| Crystal | Space group | System | Method | Remark | Result |
|---|---|---|---|---|---|
| Al2CuNiRu(110) | I4mm | thickness t = 8.4 Å | AM05 | - | work function 4.7 eV |
| AlBaCuSi2 | I-4m2 | Sn_Si defect, 1/10 substitution | SevenNet-0 (machine-learned potential) | - | substitution energy E_sub -0.1 eV |
| AgAu3O4 | P-1 | - | r²SCAN | - | electronic DOS in a window of about ±0.4 eV centered on the Fermi energy 0.254 states/eV per atom; excess enthalpy over a mechanical mixture of C2/c AuO and C2/c AgO -19.02 meV atom⁻¹ |
| BCaNRu(100) | P4/nmm | thickness t = 7.1 Å | HSE | doubtful: it includes the strain energy of another functional's geometry | γ_surf 1.7 J m-2 |
| Ag2Au6In(001) | C2/m | thickness t = 8.2 Å | HSE | - | electronic DOS in a window of about ±0.2 eV centered on the Fermi energy 0.277 states/eV per atom |
| BaP2RhRu(100) | I-4m2 | thickness t = 7.9 Å | LDA | doubtful: it includes the strain energy of another functional's geometry | γ_surf 1.6 J m-2 |
| CeS2 | P4/nmm | Se_S defect (8-fold site), 1/16 substitution | HSE | - | largest atomic spin magnetic moment 0.914 μ_B |
| Pd2Pt7(0001) | P-31m | thickness t = 13.5 Å | HSE | - | electronic DOS in a window of about ±0.2 eV centered on the Fermi energy 1.298 states/eV per atom |